Calculated properties

Q: What does binary-encounter-Bethe (BEB) theory on G0W0 levels//ωB97X-D3(BJ) give for gaseous GaH(OH)2 (name: hydridodihydroxogallium) (remark: not checked against measurements)?
A: The total ionisation cross section σ_ion for 100 eV electrons is 7.39 Å², the total ionisation cross section σ_ion for 200 eV electrons is 6.45 Å², the total ionisation cross section σ_ion for 500 eV electrons is 4.20 Å² and the total ionisation cross section σ_ion for 1000 eV electrons is 2.70 Å².